DFT results

A sheet of 1T-TiSe2 in P-3m1 (2 layers) was studied in r²SCAN, where its near-Fermi-level density of states (DOS, window half-width ≈ 0.2 eV) equals 0.230 states/eV per atom.
the cubic AgPb (110) surface in Pm-3m (t_film = 7.8 Å) was studied in revPBE, where its near-Fermi-level density of states (DOS, window half-width ≈ 0.2 eV) equals 0.488 states/eV per atom.
Within GGA-PBE, the (001) surface of MoGe in P213 (7.4 Å film) is found to have a near-Fermi-level density of states (DOS, window half-width ≈ 0.2 eV) of 0.678 states/eV per atom.
Within r2SCAN+D3(BJ)+SOC, a (100) film of Na3Sn (about 10 Å thick, with Zr for the outermost Na) is found to have a near-Fermi-level density of states (DOS, window half-width ≈ 0.2 eV) of 0.822 states/eV per atom.
Within PBE+SOC, the B1 InN (001) surface (t_film = 9.4 Å) is found to have a near-Fermi-level density of states (DOS, window half-width ≈ 0.2 eV) of 0.088 states/eV per atom.
Within RPBE, a (100)-oriented slab of ordered PtGe0.5Si0.5 (thickness ≈ 8 Å, indexed as {110} in the underlying tetragonal cell) is found to have a near-Fermi-level density of states (DOS, window half-width ≈ 0.2 eV) of 0.279 states/eV per atom.
the L11 NiCu (10-10) surface (t_film = 3.6 Å) was studied in GGA-PBEsol, where its near-Fermi-level density of states (DOS, window half-width ≈ 0.2 eV) equals 1.484 states/eV per atom.
the tetragonal RuNiAl2 (110) surface in P4/mmm (t_film = 10.5 Å) was studied in GGA-PBE, where its near-Fermi-level density of states (DOS, window half-width ≈ 0.2 eV) equals 0.520 states/eV per atom.
the orthorhombic TiSiGe (100) surface in Fdd2 (t_film = 6.1 Å) was studied in LDA, where its near-Fermi-level density of states (DOS, window half-width ≈ 0.2 eV) equals 0.773 states/eV per atom.
Within GGA-PBE, the gamma-MoC (11-20) surface in P-6m2 (t_film = 4.4 Å) is found to have a near-Fermi-level density of states (DOS, window half-width ≈ 0.2 eV) of 0.672 states/eV per atom.
Within r²SCAN, a (11-20) film of TiTaC (about 9 Å thick, with Nb for the outermost Ta) is found to have a near-Fermi-level density of states (DOS, window half-width ≈ 0.2 eV) of 0.714 states/eV per atom.
Within vdW-DF-cx, the (11-20) surface of AlCu in P-6m2 (12.4 Å film) is found to have a near-Fermi-level density of states (DOS, window half-width ≈ 0.2 eV) of 0.293 states/eV per atom.
the rhombohedral Li4Mg2AuGa (11-20) surface in R3m (t_film = 6.9 Å) was studied in WC (remark: doubtful), where its near-Fermi-level density of states (DOS, window half-width ≈ 0.2 eV) equals 0.483 states/eV per atom.
the orthorhombic Ru2NiAl3 (010) surface in Cmmm (t_film = 18.5 Å) was studied in GGA-PBE, where its near-Fermi-level density of states (DOS, window half-width ≈ 0.2 eV) equals 0.353 states/eV per atom.
The (110) surface of TaNbC2 in P4/mmm (8.9 Å film) was studied in optB86b-vdW, where its near-Fermi-level density of states (DOS, window half-width ≈ 0.2 eV) equals 0.429 states/eV per atom.
orthorhombic ordered Sn0.5Ge0.5 in Pmna was studied in LDA, where its near-Fermi-level density of states (DOS, window half-width ≈ 0.2 eV) equals 0.107 states/eV per atom.